First-principles data

Q: What does MS1 give for MgTiRhGa [F-43m]?
A: The computed energy gap is 0.8 eV.

Task: estimate the PBEsol result for ordered Ge₀.₁₂₅Si₀.₈₇₅ [Cm, #8].
Answer: volume 20 Å^3/atom

Q: What does r²SCAN give for In2S [P-3m1]?
A: The density of states within about 0.2 eV of the Fermi energy is 0.283 states/eV per atom and the Fermi velocity averaged over the Fermi surface is 8.494 10⁵ m/s.

Q: What does AM05 give for Zr₂Lu₃YP₆ [Amm2, #38] (+1.5% equibiaxial strain in (010))?
A: The density of states within about 0.4 eV of the Fermi energy is 0.278 states/eV per atom.